Simulation summary

r2SCAN run on Ge (space group Fd-3m), in tension along [111], other stresses relaxed finished: minimum Ge–Ge distance at maximum stress among atoms that are neighbors in the unstrained crystal = 2.5 Å, d_max(Ge–Ge) at peak stress over the neighbour pairs of the undeformed lattice = 2.85 Å